Simulation summary

PBEsol predicts that neutral Va<sub>K</sub> (site 2 of 2) in K<sub>4</sub>RuN<sub>6</sub>O<sub>12</sub> (R-3) (46 atoms/cell) (remark: doubtful: the run may have ended in a false, metastable or unconverged electronic or spin state) has a maximum local spin moment of 0.324 Bohr magnetons.
r2SCAN predicts that the (100) face of RbKSb2S4 (C2) (film 15.2 angstroms in thickness) has an E<sub>vac</sub> − E<sub>CBM</sub> of 2.65 eV.
PBEsol predicts that the (010) ordered Ba0.5Ca0.5O surface (Pnma, no. 62) (film 9.2 angstroms in thickness) has an ionization potential (IP) of 2.27 eV.
r2SCAN gives Ir4SiGe (Pmn21) an average distance between Ge and its 7 nearest neighbours of 2.518 Å.
LDA gives InGa<sub>2</sub>AlO<sub>6</sub> (C2/c) a calculated band-gap energy of 1.96 eV.
r2SCAN gives BaAgAl<sub>2</sub> (C2/m) a B<sub>0</sub> of 45 GPa.
LDA gives hexagonal Ga2S3 (P61) (remark: doubtful: it includes the strain energy of another functional's geometry) an E<sub>f</sub> of -0.75 eV per atom. Experimentally, Ga2S3 (Cc) has a formation enthalpy of -122.8 kcal/mol (298 K).
r2SCAN predicts that S<sub>N</sub> (next to 2 Al and 2 Ga) in YGa<sub>2</sub>AlN<sub>4</sub> (Pmm2) (with 12.5% sulfur) has an a-axis length of 3.383 Å, a b-axis length of 6.840 Å, a c-axis lattice parameter of 4.731 Å, an average of the 4 shortest interatomic distances from the doping site of 2.358 Å and a relative change in volume per atom of 9.229 %.
r2SCAN predicts that Nb<sub>6</sub>AsPS<sub>12</sub> (Pm) has an average distance between As and its 3 nearest neighbours of 2.343 Å and an average distance between P and its 3 nearest neighbours of 2.185 Å.
r2SCAN gives the Co<sub>2</sub>Cu<sub>2</sub>Al (001) surface (I4/mmm) (slab thickness = 14.2 Å) a magnetic moment per atom of 0.43 μB/atom.
optB86b-vdW gives the Rh<sub>3</sub>Al<sub>4</sub> (0001) surface (R-3m) (slab thickness = 20.2 Å) an average DOS within approximately ±0.2 eV of the Fermi level of 0.461 states/eV per atom.
r2SCAN gives the EuAu<sub>2</sub>Ge<sub>2</sub> (100) surface (I4/mmm) (slab thickness = 6.6 Å) a magnetic moment per atom of 1.40 μB/atom.
BEEF-vdW gives the Rb<sub>2</sub>PdF<sub>6</sub> (111) surface (Fm-3m) (slab thickness = 4.9 Å) an E<sub>vac</sub> − E<sub>CBM</sub> of 4.58 eV.
r2SCAN gives Sb substituting for Ge (8-fold site) in Ca2ScPd4Ge3 (P-4m2) (6.67% Sb) (remark: doubtful: the k-mesh, or the interpolation on it, may be too coarse) an a-axis length of 4.220 Å and a c-axis lattice parameter of 10.93 Å.
r2SCAN+rVV10 gives Fe<sub>Ga</sub> in In<sub>3</sub>GaAs<sub>3</sub>Sb (R3m) (1 of 4 replaced) (remark: doubtful: the moment doesn't fit the electron count, so bands are partly filled on this k-mesh) a total spin moment m<sub>s</sub> of the cell of 4.63 Bohr magnetons and a maximum local spin moment of 3.479 Bohr magnetons.
HSE06 gives the K<sub>2</sub>HSBr (010) surface (P2<sub>1</sub>/m) (slab thickness = 14.4 Å) a calculated min. direct gap of 4.098 eV.
HSE12s gives neutral Va<sub>Yb</sub> in YbRu<sub>2</sub>Ge<sub>2</sub> (I4/mmm) (25 atoms/cell) an average DOS within approximately ±0.4 eV of the Fermi level of 0.393 states/eV per atom.
PET-MAD-S 1.6 (machine-learned potential) predicts that In2SnMoO8 (Cmmm) has a minimum optical phonon frequency ω<sub>min</sub> at the Γ point (imaginary modes negative) of -26.99 cm-1.
PBEsol gives the MgLaZnIn (110) surface (F-43m) (slab thickness = 7.7 Å) a surface energy of 0.87 J/m².
SevenNet-0 (machine-learned potential) predicts that Co<sub>Ni</sub> (4-fold site) in AuNi<sub>5</sub>Te<sub>8</sub> (I-4m2) (1 of 10 replaced) has a substitution energy E<sub>sub</sub> of 0.29 eV.
PBEsol predicts that neutral Va<sub>S</sub> (site 3 of 3) in Cd<sub>6</sub>S<sub>5</sub>Se (R3) (24 atoms/cell) has a calculated largest spacing between adjacent energy levels near the Fermi level of 1.383 eV and a calculated gap between the highest occupied and lowest unoccupied levels of 1.383 eV.
PET-OMat-S (machine-learned potential) gives Zn substituting for Hg in CdHg3Se3Te (R3m) (1 in 12) a substitution energy E<sub>sub</sub> of -0.83 eV.
r2SCAN gives Ag<sub>Cu</sub> (site 2 of 2) in BaCu<sub>3</sub>O<sub>4</sub> (Cmmm) (1 of 12 replaced) a calculated gap between the highest occupied and lowest unoccupied levels of 0.179 eV.
PBEsol predicts that Ga substituting for Si in Si4Sn3Ge (P-43m) (12.5% Ga) has an average DOS within approximately ±0.4 eV of the Fermi level of 0.184 states/eV per atom.
SOGGA11 predicts that Ti3Cu4Si4 (Immm) has a calculated band-gap energy of 0.00 eV.
HSE06 predicts that the Na<sub>3</sub>BrI<sub>2</sub> (001) surface (Immm) (slab thickness = 13.3 Å) has an E<sub>vac</sub> − E<sub>CBM</sub> of 2.30 eV.
PET-MAD-S 1.6+D3(BJ) (machine-learned potential) predicts that Cs<sub>4</sub>KAu<sub>5</sub> (P4/mmm) has a B<sub>0</sub> of 14 GPa.
HSE06 predicts that neutral H<sub>i</sub> in Hf<sub>9</sub>TiIn<sub>2</sub> (P4/mmm) (24 atoms/cell) has an average DOS within approximately ±0.4 eV of the Fermi level of 0.730 states/eV per atom.
PBEsol gives Au3 K1 Li1 Na1 P2 (R3m) a highest phonon frequency at q = 0 for the cell used in the calculation of 367.6 cm-1.
PBEsol predicts that the SrMgAgSn<sub>2</sub> (100) surface (I-4m2) (slab thickness = 13.8 Å) has a work function Φ of 3.58 eV.
r2SCANh predicts that NiCdF<sub>6</sub> (R-3) has a calculated largest spacing between adjacent energy levels near the Fermi level of 3.211 eV and a calculated gap between the highest occupied and lowest unoccupied levels of 3.211 eV.
PBEsol gives L12 MnNi<sub>3</sub> (Pm-3m) an average DOS within approximately ±0.4 eV of the Fermi level of 1.137 states/eV per atom, a spin polarization near the Fermi level of 18.82 % and a maximum local spin moment of 3.049 Bohr magnetons. Measurements on it find an ordered moment of 3.2 μB (for Mn, ordered alloy).